Calculated properties

When oxygen interstitial near the heterointerface of an amorphous Al2O3 film on amorphous SiO2 (5.6 Å into amorphous SiO2 from interface 1, bonded to 1 O + 1 Si at charge +1 and to 2 Si at charge -2) is calculated with TASK (remark: one site in one model; one charge is only metastable; not converged with the cell's size; the same calculation in HSE06 missed its lab check), the (+1/0) charge transition level above the a-Al2O3 VBM is -0.56 eV.
We ran HSE06 on In_P in the vicinity of the Al2O3/InP(001) (In-terminated) interface (1.1 Å into the InP from interface 2, the lower cation-terminated (001) face of InP against Al2O3, at a site bonded to 4 In) (remark: one site in one model; a metastable level; includes a wider rearrangement of the stack; this method missed its lab check) and found that its (+3/+2) charge transition level above the a-Al2O3 VBM is 1.40 eV, its conduction band minimum of amorphous Al2O3 minus the (+3/+2) charge transition level is 4.04 eV, its E_t − E_v (+2/+1), InP is 1.03 eV, its thermodynamic transition level (+2/+1), energy below the conduction band edge of InP is 0.29 eV, its (+2/+1) charge transition level above the a-Al2O3 VBM is 2.34 eV and its conduction band minimum of amorphous Al2O3 minus the (+2/+1) charge transition level is 3.10 eV.
We ran HSE06 on an interface-adjacent O interstitial in the Al2O3/Al0.25Ga0.75N(0001) heterostructure (5.9 Å into the Al0.25Ga0.75N from interface 1, the Ga face, (0001), of Al0.25Ga0.75N against Al2O3, bonded to 1 Al + 3 Ga at charge +2, bonded to 1 Al + 2 Ga at charge -2) (remark: one site in one model; a metastable level; includes a wider rearrangement of the stack; the defect moves or rebonds away from this site; this method missed its lab check) and found that its (+1/0) charge transition level above the a-Al2O3 VBM is 1.79 eV and its conduction band minimum of amorphous Al2O3 minus the (+1/0) charge transition level is 3.65 eV.
When an As vacancy near the interface of Al2O3 on As-terminated GaAs(001) (9.4 Å into the GaAs from interface 1, the upper As-terminated (001) face of GaAs against Al2O3, at a site bonded to 4 Ga) is calculated with HSE06 (remark: one site in one model; one charge is only metastable; this method missed its lab check), the (+2/+1) charge transition level above the a-Al2O3 VBM is 3.63 eV and the conduction band minimum of amorphous Al2O3 minus the (+2/+1) charge transition level is 1.80 eV.